DFT results

Within PBEsol, C$_4$GeSi$_5$ (space group Cm) (remark: doubtful: it includes the strain energy of another functional's geometry) is found to have an energy relative to the composition-weighted average of Si$_3$C$_2$ and Ge$_3$C$_2$ in their Cm forms of 70.55 meV atom⁻¹.
A (11$\bar{2}$0) slab of HfMoC (hafnium molybdenum carbide) (space group P3m1) (film 6.3 angstroms in thickness) was studied in PBEsol, where its DOS near E$_F$ (about ±0.2 eV) equals 0.709 states/eV per atom.
Within r2SCAN, magnesium-site yttrium (site 2 of 2) in Mg$_2$CdZn$_2$O$_5$ (magnesium cadmium zinc oxide) (space group Cm) (16.7% Y-doped) is found to have a lattice parameter a of 10.99 Å, a b lattice parameter of 3.345 Å, a lattice parameter c of 8.212 Å, an avg. dopant–NN distance (4 neighbors) of 2.143 Å and a relative change in volume per atom of 3.688 %.
Within PBE+D3(BJ), a (0001) slab of corundum-type In$_2$O$_3$ (film 12.3 angstroms in thickness) (remark: doubtful: it includes the strain energy of another functional's geometry) is found to have a γ$_{surf}$ of 1.4 J m-2.